DFT results

beta-Ga2Se3 [Cc], (010) surface, 12.0 Å film | PET-OMAD-S (machine-learned potential) | surface energy 0.36 J/m2
B1 RbCl, (001) facet, slab thickness = 9.8 Å | PET-OMAD-S (machine-learned potential) | surface energy 0.11 J/m2
ZnSiN2 [R3m], (11-20) facet, slab thickness = 4.6 Å | DFT (LDA) (remark: doubtful: it includes the strain energy of another functional's geometry) | surface energy 1.93 J/m2
PdCoO2 delafossite, (11-20) facet, slab thickness = 4.2 Å | SevenNet-0 (machine-learned potential) | surface energy 0.71 J/m2
AlB2-type ScB2 [P6/mmm], (11-20) facet, slab thickness = 4.7 Å | DFT (PBEsol) | surface energy 3.35 J/m2
hafnon (HfSiO4), (110) facet, slab thickness = 9.3 Å | PW91 (remark: doubtful: it includes the strain energy of another functional's geometry) | surface energy 1.20 J/m2
TaMo2 [Fmmm], (100) facet, slab thickness = 4.8 Å | EAM (force field) | surface energy 2.47 J/m2
C40 VSi2, (0001) facet, slab thickness = 8.4 Å | DFT (r2SCAN) (remark: doubtful: it includes the strain energy of another functional's geometry) | surface energy 2.08 J/m2
L21 Co2CrSi, (110) facet, slab thickness = 6.0 Å | BLYP (remark: doubtful: it includes the strain energy of another functional's geometry) | surface energy 1.62 J/m2
β-NaS [P6_3/mmc], (11-20) facet, slab thickness = 9.0 Å | DFT (LDA) (remark: doubtful: it includes the strain energy of another functional's geometry) | surface energy 0.51 J/m2
RuNi [P4/mmm], (110) facet, slab thickness = 7.3 Å | DFT (r2SCAN) | surface energy 2.81 J/m2
B2 ScAg [Pm-3m], (110) facet, slab thickness = 7.3 Å | MACE-MPA-0 (machine-learned potential) | surface energy 1.08 J/m2
ordered In0.6Ga0.2Al0.2Sb [R3m], (11-20) facet, slab thickness = 9.0 Å | DFT (PBE) (remark: doubtful: it includes the strain energy of another functional's geometry) | surface energy 0.36 J/m2
alpha-quartz GeO2 [P3_221], (0001) facet, slab thickness = 5.8 Å | optB86b-vdW (remark: doubtful: it includes the strain energy of another functional's geometry) | surface energy 1.74 J/m2
TiMo5 [P2/m], (100) surface, 8.2 Å film | PET-OMat-S (machine-learned potential) | surface energy 3.09 J/m2
Ag3In2BiO6 [C2/m], (010) facet, slab thickness = 15.3 Å | DFT (PBEsol) | surface energy 0.83 J/m2